Simulation summary

Calculations on HgMg2Se4Zn [Cm] (uniaxial [100] strain of +2%, laterally clamped) with r2SCAN meta-GGA yield an energy relative to the unstrained cell of 2.780 meV/atom and a uniaxial stress, positive in tension of 1.739 GPa.
Calculations on Hg4SSeTe2 [I-4] (+0.8% equibiaxial strain in (100)) with Stillinger-Weber (force field) yield an energy relative to the unstrained cell of 0.716 meV/atom and a mean in-plane stress, positive in tension of 0.463 GPa.
Calculations on Si4TiV [F222] (+1.5% equibiaxial strain in (001)) with MACE-MPA-0 (machine-learned potential) yield an energy relative to the unstrained cell of 5.329 meV/atom and a mean in-plane stress, positive in tension of 4.096 GPa.
Calculations on LaCuO3 [R-3c] (+1% biaxial strain in the (0001) plane) with MACE-MPA-0 (machine-learned potential) yield an energy relative to the unstrained cell of 1.881 meV/atom and a mean in-plane stress, positive in tension of 2.539 GPa.
With HSE06 hybrid DFT, we obtain for Bi4HfPt4Zr2 [I-42m] ([100]–[001] shear strain: +3.38%) an energy relative to the unstrained cell of 4.451 meV/atom and a shear stress of 1.733 GPa.
With MACE-MPA-0 (machine-learned potential), we obtain for MgAl2O4 spinel [Fd-3m] (-1.5% biaxial strain in the (110) plane, other dimensions held) an energy relative to the unstrained cell of 6.398 meV/atom and a mean in-plane stress, positive in tension of -7.290 GPa.
With MACE-MPA-0+D3(BJ) (machine-learned potential), we obtain for β-Ge3N4 [P63/m] (+1.2% shear strain between [1-100] and [11-20]) an energy relative to the unstrained cell of 0.215 meV/atom and a shear stress of 0.485 GPa.
Calculations on Ca4Mg4Si3Ge [I4mm] (+1.5% biaxial strain in the (001) plane) with GGA-PBEsol yield an energy relative to the unstrained cell of 2.919 meV/atom and a mean in-plane stress, positive in tension of 1.381 GPa.
With GGA-PBEsol, we obtain for Co4NbPt [F-43m] (-1.5% equibiaxial strain in (001)) an energy relative to the unstrained cell of 6.824 meV/atom and a mean in-plane stress, positive in tension of -6.247 GPa.
Calculations on NpS [Fm-3m] (+2.4% biaxial strain in the (001) plane, other dimensions held) with GGA-PBEsol (remark: doubtful) yield an energy relative to the unstrained cell of 19.73 meV/atom.
Calculations on Cs3O4RbRh [Cm] ([010]–[100] shear strain: +3.6%) with PET-OMat-S (machine-learned potential) yield an energy relative to the unstrained cell of 0.633 meV/atom and a shear stress of 0.232 GPa.
Calculations on Se8Sn2TiW [C2/m] (-0.5% equibiaxial strain in (001)) with r2SCAN meta-GGA yield an energy relative to the unstrained cell of 0.309 meV/atom and a mean in-plane stress, positive in tension of -0.363 GPa.
With PET-OMat-S (machine-learned potential), we obtain for TaRhCo2 [P4/mmm] (-3% biaxial strain in the (100) plane) an energy relative to the unstrained cell of 27.91 meV/atom and a mean in-plane stress, positive in tension of -11.65 GPa.
With GGA-PBEsol, we obtain for NaLi3Au4Br8 [R-3m] (+2.4% biaxial strain in the (0001) plane) an energy relative to the unstrained cell of 1.629 meV/atom and a mean in-plane stress, positive in tension of 0.411 GPa.
Calculations on AlAsIn3P2Sb [Ima2] (+2% equibiaxial strain in (001)) with GGA-PBEsol yield an energy relative to the unstrained cell of 5.118 meV/atom and a mean in-plane stress, positive in tension of 1.509 GPa.
With PET-OMat-S (machine-learned potential), we obtain for chromium nitride [I4/mmm] (+2% equibiaxial strain in (110)) an energy relative to the unstrained cell of 7.776 meV/atom and a mean in-plane stress, positive in tension of 7.234 GPa.
Calculations on AsS4Sc4 [C2/m] (uniaxial [100] strain of +4.5%, laterally clamped) with MACE-MPA-0 (machine-learned potential) yield an energy relative to the unstrained cell of 13.12 meV/atom and a uniaxial stress, positive in tension of 4.337 GPa.
Calculations on alpha-Ta2C [P-3m1] (-1.5% biaxial strain in the (10-10) plane) with MACE-MPA-0 (machine-learned potential) yield an energy relative to the unstrained cell of 11.18 meV/atom and a mean in-plane stress, positive in tension of -8.865 GPa.
With GGA-PBEsol, we obtain for CaCu3O4 [Cmmm] (ε_[010] = -1.5%, uniaxial) (remark: doubtful) an energy relative to the unstrained cell of 2.313 meV/atom and a uniaxial stress, positive in tension of -4.093 GPa.
Calculations on Cs2RbTl3I6 [C2/m] (-1.2% biaxial strain in the (001) plane) with r2SCAN meta-GGA yield an energy relative to the unstrained cell of 0.552 meV/atom and a mean in-plane stress, positive in tension of -0.142 GPa.
Calculations on SSe9Sn3Zr2 [P3m1] (ε_[11-20] = +3%, uniaxial) with PET-MAD-S 1.6+D3(BJ) (machine-learned potential) yield an energy relative to the unstrained cell of 6.730 meV/atom and a uniaxial stress, positive in tension of 2.744 GPa.
Calculations on As4CaMg5 [P-3m1] (+1% equibiaxial strain in (0001)) with PET-MAD-S 1.6 (machine-learned potential) yield an energy relative to the unstrained cell of 1.831 meV/atom and a mean in-plane stress, positive in tension of 1.295 GPa.
With MEAM (force field), we obtain for Co3Ni [P-6m2] (+1% equibiaxial strain in (0001)) an energy relative to the unstrained cell of 2.486 meV/atom and a mean in-plane stress, positive in tension of 3.535 GPa.
With GGA-PBEsol, we obtain for SSn5Te4 [R3m] ((11-20)-plane biaxial strain: +3%, cell clamped out of plane) an energy relative to the unstrained cell of 12.95 meV/atom and a mean in-plane stress, positive in tension of 2.202 GPa.